First-principles data

perovskite compound BaZrO₃, (110)-oriented film under 0% biaxial strain, space group C2/c, pseudocubic setting with a ≤ b by r2SCAN+rVV10 (remark: this method missed its lab check; its symmetry isn't settled; r2SCAN+rVV10 missed a lab check of how strain shifts anatase's soft mode) -> Δε_soft/ε_ion along a 0.53, proportion of the ionic dielectric response along c arising from the soft phonon 0.53